Computed values

[rev-vdW-DF2] bond scission in Si₃H₈* to give SiH₃SiH₂* and SiH₃* on Si-terminated NiSi₂(111) with a pre-existing Ni adlayer of 15.6 atoms per nm², supercell area of 1.15 nm² (remark: this method missed its lab check on clean surfaces' barriers; the barrier may be far too high, as the path may not begin at the reactant's lowest pose; the saddle is mainly another motion than the bond's breaking; it binds differently on the clean surface): energy of the transition state less that on the clean surface, both relative to the gas = -2.88 eV
[rev-vdW-DF2] the reaction Co(CO)2* → Co(CO)* + CO* on Al/Co-terminated CoAl(110) precovered with 5.5 AlCl per nm², 0.91 nm² cell (remark: this method missed its lab check on clean surfaces' barriers; no saddle, as the path falls straight to the products; the top lies below the separated reactants or products): energy of the proposed path's top above the separately adsorbed products = 0.30 eV
[r²SCAN] amorphous In-Ga-Zn-O (In:Ga:Zn = 2:1:3), O atom (bonded to 1 In, 1 Ga and 2 Zn; 2.54 Å from the defect) at an O vacancy holding two H (charge 0; as two H on metals; the missing O was bonded to 3 In and 1 Zn; nearest metals In at 2.0 Å, Zn at 2.3 Å, In at 2.5 Å, In at 2.5 Å and Zn at 2.6 Å) (remark: not checked against measurements; a learned potential made the glass; with the core hole its sign may differ): initial-state O 1s binding-energy shift (relative to its element's mean in the defect-free film) = -0.65 eV, initial-state O 1s binding-energy shift (relative to the same atom without the defect) = -0.39 eV
[HISS] an O vacancy with 2 Y in place of 2 Hf beside it near the interface of monoclinic HfO2(001) on amorphous SiO2, 0.2 Å into the monoclinic HfO2 from interface 1 (remark: one site in one model; shallow levels aren't counted; the defect moves or rebonds away from this site): stable charge with the Fermi level at the VBM of monoclinic HfO2 = 2 e, stable charge with the Fermi level at the CBM of monoclinic HfO2 = -2 e
[r2SCAN on HSE06 geometries] α-Al₂O₃, Co interstitial (Coᵢ), charge +2, spin 3/2, about Ci symmetry, nucleus: Al with 6 O at 1.83 to 2.01 Å, 3.69 Å from the atom with the most spin, mean of 2 alike (remark: the isotropic part lacks core polarization): isotropic ²⁷Al hyperfine coupling a = 1.30 MHz, axial ²⁷Al hyperfine coupling b (A∥ = a + 2b) = 0.47 MHz
[r²SCAN] interstitially incorporated Zn in amorphous Ta₅₀C₂₅N₂₅, geometry-optimized from the largest cavities, site average (remark: a learned potential made the glass): Bader charge of Zn (at the easiest hop's saddle) = 0.18 e, Bader volume of Zn (at the easiest hop's saddle) = 13.3 Å³, magnetic moment of Zn (at the easiest hop's saddle) = 0 μB, distance from Zn to its nearest atom (at the easiest hop's saddle) = 2.04 Å
[HSE06 on r2SCAN geometries] amorphous In-Ga-Zn-O (In:Ga:Zn = 1:2:1), Ga atom (bonded to 4 O at 1.82 to 1.90 Å) (the lower in coupling of 2 such), pristine, quenched model 6 (remark: such values missed their lab check; a learned potential made the glass): quadrupole coupling C_Q of ⁷¹Ga = 14.2 MHz
[HSE06 ΔSCF on r2SCAN geometries] a-Ga₂O₃, Ga atom (neighbours O at 1.82, 1.85, 1.88 and 1.97 Å; nearest metal Ga at 2.82 Å; 2.32 Å from the defect) at an O vacancy (charge +2; the missing O was bonded to 4 Ga; nearest metals Ga at 2.1 Å, Ga at 2.1 Å, Ga at 2.3 Å, Ga at 2.4 Å and Ga at 3.1 Å) (remark: not checked against measurements; a learned potential made the glass; without the cell's charged background, about 0.2 eV higher per unit of positive charge): core-level Ga 2p binding-energy shift (relative to its element's mean in the defect-free film) = 0.78 eV
[optB86b-vdW on r2SCAN geometries] hexagonal VN in P-6m2, Pt interstitial (Ptᵢ) (remark: not checked against measurements; it pushes an atom of V off its site): solution energy (against bulk Pt) = 13.67 eV
[HSE06-D3(BJ)//r2SCAN+rVV10 with a ωB97M-V cluster correction] F/Si(100)-(2×1) with F-Si-Si-F dimers, etch step (*Si)2(*SiF)SiF + H2O(g) → (*Si)2SiF(OH) + *SiHF (H2O breaking the Si-Si dimer bond), cell area 1.18 nm² (remark: not checked against measurements): adsorption energy before reaction (negative if bound) = -0.55 eV
[r²SCAN] amorphous In-Ga mixed oxide with a molar In-to-Ga ratio of 3:1, O atom (bonded to 2 In and 1 Ga; 3.26 Å from the defect) (the lower in coupling of 2 such) at two interstitial H from a split H2 (charge 0; as one H on metal and a hydroxyl; the metals nearest to either H are In at 1.9 Å, In at 2.4 Å, Ga at 2.4 Å, In at 2.5 Å and In at 2.9 Å) (remark: such values missed their lab check; a learned potential made the glass): quadrupole coupling C_Q of ¹⁷O = 3.96 MHz, field-gradient asymmetry η = 0.83
[HSE06 ΔSCF on r2SCAN+rVV10 geometries] hydroxylated (-111) face of monoclinic-phase HfO₂ bearing 2.3 terminal and 2.3 bridging OH groups per square nanometer, F atom (bonded to 2 Hf of the surface) of reacted ClF3 (split into ClF2 (on Hf) and F (on Hf)), at a coverage of 0.76/nm² (remark: not checked against measurements; other products may be lower): core-level F 1s binding-energy shift (relative to F bonded to Cl in gaseous ClF3, a mean over 3 such atoms) = -3.29 eV
[r²SCAN] amorphous In-Zn oxide (In:Zn = 1:5), O atom (bonded to 1 In and 3 Zn; 3.60 Å from the defect) at interstitial H (charge +1; as a hydroxyl; nearest metals Zn at 2.2 Å, Zn at 2.4 Å, Zn at 2.4 Å, Zn at 2.7 Å and In at 2.7 Å) (remark: such values missed their lab check; a learned potential made the glass; includes a lasting rearrangement of the glass; the sign means little, as η is near 1): quadrupole coupling C_Q of ¹⁷O = 2.34 MHz, field-gradient asymmetry η = 0.93
[r2SCAN+rVV10] F-covered amorphous SiO₂ (4.1 F atoms/nm²), ligand transfer F* + Ga(CH3)3 → CH3* + GaF(CH3)2, which hands CH3 to a top Si atom (originally bonded to 3 O and 1 F), 1.45 nm² supercell (remark: this method missed its lab check on barriers; one patch of a glass that a learned potential made; the surface is metastable, as it has a lower form): activation barrier (from the adsorbed state) = 1.33 eV, transition-state energy (relative to the separated reactants) = 0.71 eV, reverse barrier (from the adsorbed products) = 1.26 eV, overall barrier (largest rise from any state to a later one, desorption included) = 1.33 eV
[dielectric-dependent range-separated hybrid r2SCAN] Co on Hf's site in free-standing monolayer 1T-HfSe2: highest stable charge = 0.00 e, lowest stable charge = -2 e
[ωB97X-D3(BJ)] gas-phase ligand-exchange reaction AlH(CH₃)₂ + TiCl₄ → AlH(CH₃)Cl + Ti(CH₃)Cl₃: Al-C distance (reacting bond in the first reactant) = 1.95 Å, Al-C Mayer bond order (reacting bond in the first reactant) = 1.06, Hirshfeld charge on the Al in the first reactant = 0.55 e, Ti-Cl distance (reacting bond in the second reactant) = 2.16 Å, Ti-Cl Mayer bond order (reacting bond in the second reactant) = 1.20, Hirshfeld charge on the Ti in the second reactant = 0.42 e